DFT results

| crystal | symmetry | functional | average volume per atom [Å3/atom] |
|---|---|---|---|
| TaIrSi2 | Pmc21 | MS2 | 14 |